First-principles data

compound	space group	method	remark	energy of mixing from HfC and HfB in the Fm-3m structure [meV/atom]
Hf8B3C5	I4/mmm, #139	GGA-PBEsol	doubtful	18.55